First-principles data

Calculations on SrPd2Au4 (I4/mmm) with r²SCAN-L yield an average DOS within approximately ±0.2 eV of the Fermi level of 0.340 states/eV per atom.

Calculations on copper-site tin (Sn(Cu)) in stannite Cu2CdSiTe4 (1-in-8 replacement) with r2SCAN meta-GGA yield a lattice constant a of 6.240 Å, a lattice constant c of 12.07 Å, an average distance from the impurity site to the 4 nearest atoms of 3.021 Å and a volumetric strain based on volume per atom of 4.823 %.

Calculations on Ir6Te15Se (R-3) (close pair) with PET-MAD-S 1.6 (machine-learned potential) yield a pair interaction energy (negative = attractive) of 0.103 eV.

Calculations on neutral tantalum on the ruthenium site (Ta(Ru)) in TaRu3 (P63/mmc) (Ru-rich case, periodic cell with 24 atoms) with r2SCAN meta-GGA yield a formation energy of 0.39 eV.

Calculations on a neutral Si vacancy (site 1 of 2) in SnSiGe2 (C222) (24-atom cell, from the pure elements) with AM05 (remark: doubtful: it includes the strain energy of another functional's geometry) yield a formation energy of 2.24 eV.

Calculations on MnFe3Co2 (Cmmm) with GGA-PBEsol yield a V/N of 11.0 Å³/atom.

With optB88-vdW, we obtain for a (100)-oriented Rb2CaCl2I2 surface (I4/mmm) (13.3 Å thick film) (remark: doubtful: it includes the strain energy of another functional's geometry) a γ_surf of 0.31 J/m².

With PET-MAD-S 1.6+D3(BJ) (machine-learned potential), we obtain for a (100)-oriented ZrSnO4 surface (I-4m2) (7.9 Å thick film) a γ_surf of 1.27 J/m².